DFT results

formula, system, method, remark, intrinsic-atomic-orbital (IAO) charge of O (ground state) [e]
SiO2/Si(110) interface, O atom (bonded to 2 Si at 1.64 to 1.66 Å with an angle of 130°; 2.5 Å from the defect's centre; 0.9 Å into the amorphous SiO2 from the interface) at interstitial H (charge +1; 1.2 Å into the Si from the interface) in a stack, HSE06, one small model of the interface; includes a wider rearrangement of the stack, -0.88
HfSiO4/Si(001) interface, O atom (bonded to 1 Si at 1.62 Å and 1 Hf at 1.97 Å with an angle of 136°; 7.4 Å into the amorphous HfSiO4 from the interface) in a stack, HSE06, one small model of the interface, -0.85